Calculated properties

reduced-density amorphous InGaZnO4 (ρ = 5.53 g cm⁻³), Ga atom (neighbours O at 1.83, 1.92 and 1.92 Å; H at 1.53 Å; nearest metal Ga at 2.73 Å; 1.53 Å from the defect) at interstitial H (charge -1; as H on metal; nearest metals Ga at 1.5 Å, Ga at 2.5 Å, Zn at 2.8 Å, Ga at 3.3 Å and Ga at 3.4 Å)
functional: r2SCAN ΔSCF
remark: not checked against measurements; a learned potential made the glass; usually not the lowest form at this charge; includes a lasting rearrangement of the glass; without the cell's charged background, about 0.2 eV higher per unit of positive charge
XPS chemical shift ΔE_b of the Ga 2p level relative to its mean in the defect-free film: -0.18 eV

monoclinic Ga2O3, O vacancy complexed with Mg substituting for Ga (VO–MgGa), charge -1, on the O site with 3 Ga at 1.84 to 1.94 Å and the Ga site with 6 O at 1.94 to 2.07 Å, atom: Ga with 3 O at 1.88 to 1.94 Å and 1 Ga at 2.50 Å, 1.6 Å from the defect
functional: PBEsol ΔSCF on r2SCAN geometries
remark: such values missed their lab check, which had only other elements
Ga 2p XPS chemical shift vs. the equivalent site in the defect-free crystal: -0.63 eV
Ga 2p core-level shift with respect to the site-averaged pristine bulk value: -0.56 eV